Calculated properties

| Compound | Symmetry | System | Theory | Result |
|---|---|---|---|---|
| Bi2S3 | - | sheet, -2% biaxial strain in its plane | DFT-r2SCAN | mean distance to the nearest neighbour 2.765 Å; height between the outermost atoms 6.755 Å; shortest distance from S to its first shell of neighbours 2.713 Å; longest distance from S to its first shell of neighbours 2.970 Å |
| In2S3Sb2SeTe2 | - | isolated sheet | DFT-PBEsol | mean distance to the nearest neighbour 2.619 Å; height between the outermost atoms 6.920 Å; lattice constant a 3.871 Å; lattice constant b 14.63 Å; mean distance from the In site to its 5 nearest neighbours 2.674 Å |
| CaCdF4 | P4/mmm, No. 123 | +1.6% (100) biaxial strain, out-of-plane dimension fixed | DFT-PBE | mean distance to the nearest neighbour 2.394 Å; shortest distance from F to its first shell of neighbours 2.393 Å; longest distance from F to its first shell of neighbours 2.417 Å |
| Li3FeN2 | Ibam | +5.4% shear strain between [001] and [100] | DFT-PBE | mean distance to the nearest neighbour 1.980 Å; shortest distance from N to its first shell of neighbours 1.894 Å; longest distance from N to its first shell of neighbours 2.216 Å |
| AuRbSe | Cmcm, No. 63 | +2.4% (100) biaxial strain, out-of-plane dimension fixed | DFT-PBEsol | mean distance to the nearest neighbour 2.756 Å; shortest distance from Se to its first shell of neighbours 2.426 Å; longest distance from Se to its first shell of neighbours 2.426 Å |
| Ag5Cu2Al5 | P3m1 | +1.5% shear strain between [1-100] and [11-20] | rev-vdW-DF2 | mean distance to the nearest neighbour 2.730 Å; shortest distance from Cu to its first shell of neighbours 2.536 Å; longest distance from Cu to its first shell of neighbours 2.879 Å |
| β-GaS | P63/mmc | on the lattice of GaSe | rev-vdW-DF2 | mean distance to the nearest neighbour 2.411 Å; mean distance from the S site to its 3 nearest neighbours 2.411 Å |
| AuAgTe4 | P2/c | +1.5% uniaxial strain along [010], other dimensions held | DFT-r2SCAN | mean distance to the nearest neighbour 2.713 Å; shortest distance from Te to its first shell of neighbours 2.688 Å; longest distance from Te to its first shell of neighbours 3.418 Å |
| Al3B2InN6 | P3m1, No. 156 | keeping the GaAl3B2N6 lattice | DFT-PBE | mean distance to the nearest neighbour 1.722 Å; mean distance from the In site to its 4 nearest neighbours 2.046 Å |
| InGa4N5 | R3m | +1.5% shear strain between [11-20] and [1-100] | DFT-PBE | mean distance to the nearest neighbour 1.977 Å; shortest distance from Ga to its first shell of neighbours 1.940 Å; longest distance from Ga to its first shell of neighbours 2.009 Å |
| Ga2O6SiZn | I4/m, No. 87 | keeping the ZnIn2SiO6 lattice | DFT (LDA) | mean distance to the nearest neighbour 1.847 Å; mean distance from the Ga site to its 4 nearest neighbours 2.130 Å |
| YInSe2Cl2 | - | sheet, on the lattice of YInTe2Cl2 | DFT-PBE | mean distance to the nearest neighbour 2.617 Å; height between the outermost atoms 3.128 Å; mean distance from the Se site to its 3 nearest neighbours 2.780 Å |
| YSc2GaN4 | R-3m | on the lattice of YSc2InN4 | DFT-r2SCAN | mean distance to the nearest neighbour 2.306 Å; mean distance from the Ga site to its 6 nearest neighbours 2.258 Å |
| AgCl6Rb2Sc | P4/mmm, No. 123 | keeping the Cs2ScAgCl6 lattice | DFT-PBEsol | mean distance to the nearest neighbour 2.710 Å; mean distance from the Rb site to its 12 nearest neighbours 3.673 Å |
| MnS2Zn | Cm, No. 8 | +2% (010) biaxial strain, out-of-plane dimension fixed | DFT-PBEsol | mean distance to the nearest neighbour 2.338 Å; shortest distance from Zn to its first shell of neighbours 2.346 Å; longest distance from Zn to its first shell of neighbours 2.364 Å |
| Zr3NbC4 | R-3m | +2.4% uniaxial strain along [1-100], other dimensions held | DFT-PBE | mean distance to the nearest neighbour 2.321 Å; shortest distance from C to its first shell of neighbours 2.282 Å; longest distance from C to its first shell of neighbours 2.386 Å |